First-principles data

r2SCAN ΔSCF on r2SCAN+rVV10 geometries run on dried non-crystalline SiO2 with strained, surface-exposed Si and free OH at an areal density of 1.4 nm⁻², surface O atom (bonded to 2 Si, and to Hf of the adsorbate; 0.5 Å below the adsorbate-free surface's top heavy atom) beside intact adsorbed Hf(NEtMe)4, adsorbate coverage of 0.69 per nm² (remark: its lab check passed, but had no case like this; one small patch, and a learned potential made the glass; the surface is metastable, as it has a lower form; at best metastable, as a reacted form is lower) finished: O 1s binding energy (referenced to the vacuum level of the adsorbate-free surface, calibrated to one measured line) = 537.32 eV, O 1s core-level shift with respect to the substrate line = -0.85 eV, initial-state term of ΔEB(O 1s) relative to the substrate line = -0.03 eV, O 1s final-state shift vs. the substrate line = -0.82 eV
HISS run on monoclinic HfO2, carbon at an interstitial site (C_i), total spin moment of 1 μB in the +1 charge state and 0 μB in the 0 charge state (remark: the host also self-traps holes; such barriers missed their lab check, and real ones can be far lower) finished: Marcus barrier for hole capture in charge state 0 = 1.13 eV
HSE run on O_i in a-In-Ga-Zn-O (In:Ga:Zn = 5:1:3), site of a peroxide dumbbell at defect charge 0, one O lying 2.03 Å from Zn and 2.18 and 2.65 Å from two In, its partner 2.10 and 2.16 Å from two In (remark: a learned potential made the glass; not checked against measurements, and a related check on crystals missed; a single hole may be bound too weakly; one site in one model) finished: (0/−) charge transition level below the CBM = 0.43 eV, (−/2−) charge transition level below the CBM = 0.87 eV, (0/−) charge transition level above the VBM = 1.83 eV, (−/2−) charge transition level above the VBM = 1.39 eV
rev-vdW-DF2 run on BF3/Mo(321) (remark: this method missed its lab check) finished: adsorption energy ΔE_ads (exothermic negative) = -0.76 eV, formation energy referenced to gas-phase HF, BH3 and H2 = -4.91 eV
RPBE//r2SCAN+rVV10 run on H-covered Si(110), reaction GeH2(g) + H* → GeH3* (insertion in a surface bond) at a surface Si atom, 1.25 nm² cell (remark: not checked against measurements) finished: adsorption energy of the reactant before it reacts (negative values mean binding) = -0.35 eV, energy of the product relative to the separated reactants = -1.48 eV
optB88-vdW//rev-vdW-DF2 run on CH4/Mo5Si3(110) (Si-terminated) (remark: the same calculation in rev-vdW-DF2 missed its lab check on binding energies) finished: Gibbs adsorption energy within the harmonic approximation at 200 °C and 10 Pa = 0.60 eV, Gibbs adsorption energy within the harmonic approximation at 300 °C and 10 Pa = 0.75 eV, Gibbs adsorption energy within the harmonic approximation at 400 °C and 10 Pa = 0.90 eV
HSE06 on r2SCAN geometries run on InGaZnO4 (space group R3m) doped with 3.1×10²¹ cm⁻³ B on 25% of the In sites, crystalline, separate Ga and Zn layers, periodic dopants (q = 0, site sym. m), undoped r2SCAN cell, w/o SOC (remark: not checked against measurements; the host is distorted throughout the cell) finished: number of delocalized host-band carriers per dopant atom = 0.00
GGA-PBEsol run on t-phase ZrO2 (P42/nmc) doped with 12.5% Nb (cation-site basis) and 6.25% N (anion-site basis), unstressed, disorder represented by a single Zr28Nb4O60N4 quasirandom cell (remark: the same calculation in r2SCAN+rVV10 missed its lab check) finished: ΔE relative to the polar Pca2_1 phase = 26.3 meV per formula unit
r2SCAN+rVV10 run on Hf0.5Zr0.5O2:(Ge,Ti) in the polar Pca2₁ phase, on 3.12% and 3.12% of cation sites respectively, unstressed, one Hf15Zr15GeTiO64 special quasi-random structure, single-domain, long axis labelled 1, positive 3 along the polarization relative to the fluorite parent phase (remark: not checked against measurements) finished: elastic constant C11 = 322 GPa, elastic constant C22 = 384 GPa, elastic constant C33 = 384 GPa, elastic constant C23 = 123 GPa, elastic constant C13 = 89 GPa, elastic constant C12 = 118 GPa
r²SCAN run on intermetallic Sr3Au2 (R-3, no. 148), after r2SCAN structural relaxation finished: G/A (ballistic) across (0001) = 0.254 ×10¹⁵ S/m², G/A (ballistic) across (10-10) = 0.193 ×10¹⁵ S/m², G/A (ballistic) across (11-20) = 0.195 ×10¹⁵ S/m², G/A (ballistic) across (10-11) = 0.204 ×10¹⁵ S/m²
r2SCAN+rVV10 run on EtOH adsorbed on bare anatase TiO2(101), intact molecule, surface coverage 0.86 nm^-2 finished: adsorbate binding energy Eb (more negative = stronger binding) = -1.23 eV
ωB97M-V//ωB97X-D3(BJ) run on gas-phase dissociative electron attachment e⁻ + GaMe(NH3) → Ga(NH3)⁻ (as loosely held pieces) + CH3 (remark: not checked against measurements) finished: thermodynamic threshold (T = 0 K) = 2.61 eV
RPBE on r2SCAN+rVV10 geometries run on one Ir atom on suspended single-layer 1T-HfS2 with a closest-spaced pair of V_S, one per face (remark: the same calculation in r2SCAN+rVV10 missed its lab check) finished: binding energy at the most stable site, relative to the free atom (positive = bound) = 7.27 eV, energy at the penetration transition state, referenced to the free atom = -5.14 eV, lowest-energy-site energy with respect to an adatom on the pristine monolayer = -3.14 eV, ETS for penetration vs. adatom on the pristine sheet = -1.01 eV
HSE run on Ca and Ti co-doped wurtzite Al0.67Sc0.33N (2.08% and 2.08% of cation sites, respectively), unstressed, disorder represented by a single Al30Sc16TiCaN48 quasirandom cell (remark: the same calculation in r2SCAN+rVV10 missed its lab check) finished: electromechanical coupling coefficient k_t² = 23.0 %
transition-state theory on rev-vdW-DF2//r2SCAN+rVV10 (no better than guessing on published processes) run on bare Mo(110) as against amorphous SiO2 with 4.1 × 10¹⁴ OH/cm², initial uptake of MoOF4 after the inhibitor aniline (100 Pa; a full layer wherever it stays), precursor gas at 10 Pa (remark: this method missed its lab check on sticking probabilities; first steps on ideal surfaces, not a film's selectivity; one patch of a glass that a learned potential made; the limits are for a further step that takes 1 s or no time; the slab has a lower form; this approach missed its lab check on selectivity) finished: lower limit of log10 r_uptake(Mo(110)) − log10 r_uptake(SiO2) at 250 °C = -7.2, lower limit of log10 r_uptake(Mo(110)) − log10 r_uptake(SiO2) at 400 °C = -6.8, lower limit of log10 r_uptake(Mo(110)) − log10 r_uptake(SiO2) at 550 °C = -5.4, upper bound on log10 of the uptake-rate ratio, Mo(110) to SiO2, at 250 °C = 0.7, upper bound on log10 of the uptake-rate ratio, Mo(110) to SiO2, at 400 °C = -2.1, upper bound on log10 of the uptake-rate ratio, Mo(110) to SiO2, at 550 °C = -1.6
rev-vdW-DF2//r2SCAN+rVV10 run on NiCl2 (10-14) surface, reaction Ni* + 2 Cl* + 2 H(Me2amd)(g) → Ni vacancy + Ni(Me2amd)2(g) + 2 HCl(g) (Me2amd = N,N'-dimethylacetamidinate) at a top Ni atom (originally bonded to 5 Cl), 1.44 nm² slab cell (remark: r2SCAN+rVV10 missed its lab check on which materials etch; its electronic state is in doubt) finished: overall reaction energy, normalized per atom removed = 2.67 eV
LC-ωPBE-D3(BJ)/SMD//B3LYP-D4 with no outer waters and a literature proton hydration energy run on aqueous equilibrium C10H18N2O8²⁺ ⇌ C10H17N2O8⁺ + H⁺, ligand, in any protonation state: ethylenediaminetetraacetate (remark: the same calculation in ωB97M-V/SMD missed its lab check; the method's mean absolute error on like measurements is 3.8 log units) finished: acid ionization constant (pK_a) at 25 °C = -2.4
HSE run on InGaZnO4 (indium gallium zinc oxide) (P2/m, no. 10), complex of a tin-on-gallium substitution and a zinc vacancy (SnGa–VZn), ordered cation sublattice, most stable configuration taken separately for each charge state (remark: not checked against measurements) finished: relaxation volume in charge state -1 with the Fermi level at the valence band maximum = 6.9 Å3, defect relaxation volume in charge state -1 at EF = E_CBM = 3.2 Å3, formation energy shift per percent of tensile biaxial (001) strain, q = -1, at EF = EV = -137 meV/%, dE_f/dε (uniaxial stress ∥ [100], tensile ε > 0, q = -1, EF = E_VBM) = -45 meV/%
ωB97M-V//ωB97X-D3(BJ) run on gas-phase dissociative electron attachment e⁻ + TeH(SMe) → Te(SMe) + H⁻ (remark: not checked against measurements) finished: thermodynamic threshold (T = 0 K) = 1.77 eV
transition-state theory on rev-vdW-DF2//r2SCAN+rVV10 run on (001)-oriented silicon with an otherwise bare 2×1 surface and rebonded SB step edges, reaction H* + H* → H2(g) (recombinative desorption) at two neighbouring rebonded atoms at a step's foot (Ge-H and Ge-H), in-plane supercell area 4.73 nm² (remark: r2SCAN+rVV10 missed its lab check on barriers; a structure isn't fully relaxed; the steps were kept buckled, though a level form with spins is lower in some methods) finished: base-10 logarithm of the barrier-crossing rate constant in s⁻¹ at 400 °C = 4.1, base-10 logarithm of the barrier-crossing rate constant in s⁻¹ at 600 °C = 6.2, base-10 logarithm of the barrier-crossing rate constant in s⁻¹ at 800 °C = 7.5, base-10 logarithm of the barrier-crossing rate constant in s⁻¹ at 1000 °C = 8.5
RPBE//rev-vdW-DF2 run on NH2* on Ir(211), slab cell with a surface area of 1.09 nm² (remark: at best metastable in rev-vdW-DF2; lies above a mixture of thinner and denser layers in rev-vdW-DF2) finished: average formation energy per adsorbate at a coverage of 16.4 nm⁻², relative to gas-phase NH3 and H2 = 1.07 eV
ωB97M-V/SMD//B3LYP-D4 run on fourth intermediate in the aqueous cleavage of the Zr-O bond of Zr(OH)3-OZr(OH)3 (a cluster model of ZrO2) by HF2⁻, 3 further explicit waters, etchant at 1 mol/L, a path on which the metal first binds the new group; at this point: with the bond whole and a new group other than water on the metal finished: bond order (Wiberg) of the Zr–O linkage to the departing fragment = 0.19, intrinsic atomic orbital partial charge on the central zirconium atom = 1.75 e, IAO charge on the leaving O = -0.69 e
r²SCAN run on face-centred cubic rhodium (111) with 8.0 × 10¹⁸ hydrogen atoms per m², deposited randomly and annealed, averaged over 2 configurations, surface cell area 100 Å² finished: d_Rh-H (mean, added atom–substrate bonds) = 1.84 Å
r²SCAN run on intermetallic Al5Mo (R-3c, no. 167), interstitial aluminum (Al_i) (remark: not checked against measurements) finished: migration volume in the basal plane = 0.8 Å3, harmonic TST attempt frequency (Vineyard) for basal-plane hops = 2.4 THz, modulus of the saddle-point imaginary phonon frequency for migration perpendicular to the c axis = 1.8 THz